First-principles data

When an O atom (bonded to 4 In; 3.72 Å from the defect) at interstitial H (charge +1; as a hydroxyl; nearest metals Zn at 2.4 Å, Zn at 2.5 Å, Ga at 2.6 Å, In at 2.8 Å and Zn at 2.8 Å) in amorphous InGaZnO4 quenched at 270 K/ps is calculated with DFT (r2SCAN) (remark: such values missed their lab check; a learned potential made the glass; includes a lasting rearrangement of the glass), the C_Q(¹⁷O) is 2.14 MHz and the asymmetry parameter of the nuclear quadrupole interaction is 0.42.